TlCoSbCl6 [P312] was studied in r²SCAN+U+rVV10, where its local magnetic moment on Co equals 2.68 Bohr magnetons and its local magnetic moment on Cl equals 0.03 Bohr magnetons.

tetragonal Mn2Ce2RaO7 [I4/mmm] was studied in r²SCAN+U, where its local magnetic moment on Ce equals 0.81 Bohr magnetons and its local magnetic moment on Mn equals 3.60 Bohr magnetons.

monoclinic PuO2(O2)·4H2O [C2/c] was studied in r²SCAN+rVV10, where its local magnetic moment on Pu equals 1.67 Bohr magnetons.

Within r²SCAN+U+rVV10, monoclinic MnPbKCl6 [C2/c] is found to have a local magnetic moment on Mn of 3.77 Bohr magnetons.